Computed values

formula  space group  case  method  remark  result
Al3As2GaP2  No. 6  +2.4% [001] uniaxial strain  PET-OMAD-S (machine-learned potential)  -  energy relative to the unstrained cell 4.098 meV/atom; uniaxial stress, positive in tension 2.561 GPa
MoN4Nb2Ti  No. 156  biaxially strained by +1% in the (11-20) plane  PET-MAD-S 1.6 (machine-learned potential)  -  energy relative to the unstrained cell 3.618 meV/atom; mean in-plane stress, positive in tension 5.543 GPa
ordered HgSe0.75S0.25  No. 215  biaxially strained by -1.2% in the (001) plane  Stillinger-Weber (force field)  -  energy relative to the unstrained cell 1.664 meV/atom; mean in-plane stress, positive in tension -0.815 GPa
ordered CoGe0.25Si0.75  No. 146  +3% biaxial strain parallel to (0001), zero out-of-plane strain  GFN1-xTB (tight binding)  -  energy relative to the unstrained cell 24.66 meV/atom; mean in-plane stress, positive in tension 10.33 GPa
O6Pb2SnTi  No. 99  +1% [001] uniaxial strain, lateral dimensions fixed  DFT (PBEsol)  -  energy relative to the unstrained cell 0.305 meV/atom; uniaxial stress, positive in tension 1.175 GPa
ordered Sn0.2Si0.8C  No. 156  +2% [0001] uniaxial strain  MACE-MPA-0 (machine-learned potential)  -  energy relative to the unstrained cell 5.852 meV/atom; uniaxial stress, positive in tension 7.899 GPa
As2Se3  -  sheet, +0.8% uniaxial strain along a shortest lattice vector  PET-MAD-S 1.6 (machine-learned potential)  doubtful: it relaxed to a cell whose proportions differ from the given one's by over 8%  energy relative to the unstrained cell 0.073 meV/atom; uniaxial stress, positive in tension 0.054 N/m
MoO9W2  No. 65  +2% biaxial strain parallel to (001), zero out-of-plane strain  DFT (PBEsol)  -  energy relative to the unstrained cell 15.97 meV/atom; mean in-plane stress, positive in tension 8.579 GPa